Computed values

W2MoO9 (P4/mmm, no. 123); GGA-PBE; lattice constant a 3.830 Å; lattice constant c 11.49 Å; density 5.989 g/cm³; mean distance to the nearest neighbour 1.914 Å
Te (Pm-3m, no. 221), biaxial ε_∥ = +2%, (001) plane; rSCAN (remark: doubtful); energy relative to the unstrained cell 7.915 meV/atom
VMoN2 (R-3m, no. 166), using the ZrMoN2 cell parameters; WC; magnetic moment 0.35 μB per atom
ordered Si0.5Sn0.5 (P-6m2, no. 187); r²SCAN; volume 27.1 Å³ per atom
NiZnTi2O6 (R3, no. 146); SevenNet-0 (machine-learned potential) (remark: without LO-TO splitting); highest zone-center phonon 647 cm⁻¹
ordered Ga0.5Al0.5N (P3m1, no. 156); SCAN; volume 10.9 Å³ per atom
Ta2O5 (Cmmm, no. 65), +1% axial strain in the [010] direction; GGA-PBE; longest distance from O to its first shell of neighbours 2.250 Å; mean transverse strain -0.280 %
Zn2HfSnO6 (R3, no. 146); MACE-MPA-0 (machine-learned potential); bulk modulus 131 GPa